First-principles data

- FeGe₂ (space group I4/mcm, #140), under uniaxial strain of +0.75% in the [001] direction: DFT (r2SCAN) magnetic moment 0.57 Bohr magnetons per atom